Computed values

crystal	symmetry	theory	remark	magnetic moment per atom [μ_B/atom]
HgCdSe2	P-4m2	HSE06+D3	-	0.0
tetragonal CCl2F6Si	P-42m	r2SCAN+rVV10	-	0.0
rhombohedral N2ScY	R-3m	PBE	-	0.0
tetragonal BFe4P	P4/mcc	r2SCAN	-	1.6
orthorhombic CoIrP2Ti2	Pmc2_1	r2SCAN	-	0.0
SmBi2O4Cl	P4/mmm	PBE	4f moments left out	0.0
Na3P2S6Cl	P1	r2SCAN+rVV10	-	0.0
trigonal Cu3KS2	P-3m1	PBE	-	0.0
cubic MnO6PtSr2	Fm-3m	r2SCAN+U	-	0.4
trigonal H3NSc2	P-3m1	r2SCAN	-	0.0
rhombohedral LiNb4S8	R3m	r2SCAN	-	0.0
rhombohedral Cu7S8	R-3m	r2SCAN	-	0.0
tetragonal Cs2FeNiO4	I-4	r2SCAN+U	-	0.2
tetragonal Mg8PrPt	P4/m	r2SCAN	4f moments left out	0.0
tetragonal Br4CuGa	P-42c	HSEsol	-	0.0
triclinic CrO3Ti	P-1	r2SCAN+U	-	0.0